DFT results

interfacial P at coincident W(001)/TiN(001), area per solute 0.80 nm², supercell with 8:9 surface cells, rotation angle 45°, in-plane strains in TiN of -0.2% and -0.2% | DFT-PBEsol (remark: not checked against measurements; an idealized interface, with no sites tried inside the TiN) | E_seg at the most favorable segregation site, relative to a substitutional site in bulk W (negative if bound) -2.70 eV
Mo segregant at the Σ3 (111)[1-10] STGB in bcc W, areal solute density 1/0.70 nm⁻² | DFT-r2SCAN (remark: this method missed its lab check) | E_seg at the most favorable segregation site, relative to a substitutional site in bulk W (negative if bound) -0.13 eV